Simulation summary

r²SCAN gives K2LiBO3 [C2] a mean Bader charge (K) of 0.84 e, a mean Bader charge (Li) of 0.88 e, a mean Bader charge (B) of 2.37 e and a mean Bader charge (O) of -1.64 e.
r²SCAN gives YScNiZn [F-43m] a mean Bader charge (Y) of 1.50 e, a mean Bader charge (Sc) of 1.45 e, a mean Bader charge (Ni) of -1.67 e and a mean Bader charge (Zn) of -1.28 e.
r²SCAN predicts that CsHgIrF6 [P312] has a mean Bader charge (Cs) of 0.96 e, a mean Bader charge (Hg) of 1.21 e, a mean Bader charge (Ir) of 1.80 e and a mean Bader charge (F) of -0.66 e.
r²SCAN+rVV10 predicts that C18H30N4O8S2 [P-1] has a mean Bader charge (C) of 0.48 e, a mean Bader charge (H) of 0.14 e, a mean Bader charge (O) of -1.26 e, a mean Bader charge (N) of -1.33 e and a mean Bader charge (S) of 1.27 e.
r²SCAN predicts that Sc5CoPt4 [P4/mmm] has a mean Bader charge (Sc) of 1.63 e, a mean Bader charge (Co) of -1.34 e and a mean Bader charge (Pt) of -1.70 e.
r²SCAN predicts that NiRhCu [P21/m] has a mean Bader charge (Ni) of 0.13 e, a mean Bader charge (Rh) of -0.23 e and a mean Bader charge (Cu) of 0.10 e.
r²SCAN predicts that CaYRh2As2 [P-3m1] has a mean Bader charge (Ca) of 1.44 e, a mean Bader charge (Y) of 1.82 e, a mean Bader charge (Rh) of -0.88 e and a mean Bader charge (As) of -0.75 e.
r²SCAN+rVV10 predicts that C16H22N2O20P4Zn3 [P-1] has a mean Bader charge (N) of -1.36 e, a mean Bader charge (H) of 0.35 e, a mean Bader charge (Zn) of 1.43 e, a mean Bader charge (C) of 0.27 e, a mean Bader charge (P) of 3.61 e and a mean Bader charge (O) of -1.39 e.